ScCd3C (Pm-3m) by SCAN → volume 19.6 A^3/atom
rutile TiO2 by PBE+SOC → theoretical smallest valence-to-conduction band gap at the same k-point 1.855 eV; vs observed: smallest direct gap = 3.2 eV (rutile)
tetragonal ordered GaP0.5Sb0.5 (P-4m2) by PBE+D4 → volume 24.2 A^3/atom
wurtzite AlAs by r2SCAN → polycrystalline transverse sound velocity 3.450 km/s, elastic-constant Debye temperature TD 402.1 K; vs observed: AlAs (F-43m): Debye temperature = 416 K (single crystal)